Calculated properties

r²SCAN predicts that BaSc(BO$_3$)(CO$_3$) (No. 11) has a formation energy per atom of -2.8 eV/atom.